Calculated properties

1. Al3P2As (space group Imm2), +0.5% biaxial strain in the (100) plane: optB88-vdW E(ε) − E(0) 0.547 meV/atom, average in-plane stress (tensile positive) 0.823 GPa
2. Ga3Sb3Te4Se2 (space group P-1, No. 2): DFT (PBEsol) cell volume per atom 26.8 Å3/atom